First-principles data

Calculations on KTaSe2 (space group P63/mmc) with r2SCAN meta-GGA yield a density of 6.94 g/cm^3 and a cohesive energy per atom of 4.55 eV atom⁻¹.